Calculated properties

Task: estimate the transition-state theory on HSE06-D3(BJ)//r2SCAN+rVV10 with a CCSD(T) cluster correction result for the etch step (*Si)SiHCl2 + HF(g) → *SiH + SiHCl2F(g) (HF breaking the last Si-Si back bond) on hydrogen-terminated silicon (111) with one Si-H bond per top-layer atom (A_cell = 1.15 nm²) (remark: r2SCAN+rVV10 missed its lab check on barriers).
Answer: log10(r/s⁻¹) for barrier crossing per vacant site from the gas at 1 Torr and 25 °C -24.3, log10(r/s⁻¹) for barrier crossing per vacant site from the gas at 1 Torr and 250 °C -12.7, log10(r/s⁻¹) for barrier crossing per vacant site from the gas at 1 Torr and 600 °C -6.4 and log base 10 of the per-second reaction rate constant of the adsorbed species at 25 °C -17.5

Q: What does transition-state theory on RPBE//r2SCAN+rVV10 give for the etch step (*O)3Si(NH2) + H2O(g) → (*O)3Si(OH) + NH3(g) (H2O replacing NH2) on SiO2(101) surface in the α-cristobalite phase with a silanol number of 4.9 OH/nm² (single silanols) (A_cell = 1.63 nm²) (remark: r2SCAN+rVV10 missed its lab check on barriers)?
A: The log10(r/s⁻¹) for barrier crossing per vacant site from the gas at 1 Torr and 25 °C is -15.8, the log10(r/s⁻¹) for barrier crossing per vacant site from the gas at 1 Torr and 250 °C is -7.9, the log10(r/s⁻¹) for barrier crossing per vacant site from the gas at 1 Torr and 600 °C is -3.5, the log base 10 of the per-second reaction rate constant of the adsorbed species at 25 °C is -10.9, the log base 10 of the per-second reaction rate constant of the adsorbed species at 250 °C is -0.4 and the log base 10 of the per-second reaction rate constant of the adsorbed species at 600 °C is 5.2.

Task: estimate the transition-state theory on HSE06-D3(BJ)//r2SCAN+rVV10 result for the reaction Si-H* + WF6 → Si-WF5* + HF (ligand exchange on a hydrogen-ended surface) on Si0.5Ge0.5(100)-(2×1), with one H on each dimer atom (1.22 nm² cell) (remark: not checked against measurements; a higher saddle may lie on the way; one random arrangement of the alloy).
Answer: log10(rate/s⁻¹) per free site from the gas at 1 Torr, 100 °C -17.2, log10(rate/s⁻¹) per free site from the gas at 1 Torr, 200 °C -13.2, log10(rate/s⁻¹) per free site from the gas at 1 Torr, 300 °C -10.6, log10(rate/s⁻¹) per free site from the gas at 1 Torr, 400 °C -8.7, log10[k(100 °C)/s⁻¹], starting from the adsorbed state -11.4 and log10[k(200 °C)/s⁻¹], starting from the adsorbed state -6.4

Task: estimate the transition-state theory on HSE06-D3(BJ)//r2SCAN+rVV10 with a ωB97M-V cluster correction result for the etch step (*Ge)(*GeH)2GeF + HF(g) → (*Ge)(*GeH)GeF2 + *GeH2 (HF breaking the Ge-Ge chain bond) on hydrogen-terminated germanium (110) with one Ge-H bond per top-layer atom (A_cell = 1.36 nm²) (remark: r2SCAN+rVV10 missed its lab check on barriers).
Answer: log10(r/s⁻¹) for barrier crossing per vacant site from the gas at 1 Torr and 25 °C -26.9, log10(r/s⁻¹) for barrier crossing per vacant site from the gas at 1 Torr and 250 °C -14.0, log10(r/s⁻¹) for barrier crossing per vacant site from the gas at 1 Torr and 600 °C -7.0, log base 10 of the per-second reaction rate constant of the adsorbed species at 25 °C -24.0, log base 10 of the per-second reaction rate constant of the adsorbed species at 250 °C -8.5 and log base 10 of the per-second reaction rate constant of the adsorbed species at 600 °C -0.2

Task: estimate the transition-state theory on rev-vdW-DF2//r2SCAN+rVV10 result for the reaction Al(CH3)3(g) + H* → Al(CH3)2* + CH4(g) (exchange with a surface group; the two bonds swap partners) at a surface Si atom at a step's edge on H-covered 4H-SiC(000-1) surface with steps one bilayer high (in-plane supercell area 2.62 nm²) (remark: not checked against measurements).
Answer: log10(rate/s⁻¹) per free site from the gas at 1 Torr, 1100 °C -3.9, log10(rate/s⁻¹) per free site from the gas at 1 Torr, 1350 °C -3.2, log10(rate/s⁻¹) per free site from the gas at 1 Torr, 1600 °C -2.6, log10[k(1100 °C)/s⁻¹], starting from the adsorbed state 5.8, log10[k(1350 °C)/s⁻¹], starting from the adsorbed state 6.8 and log10[k(1600 °C)/s⁻¹], starting from the adsorbed state 7.5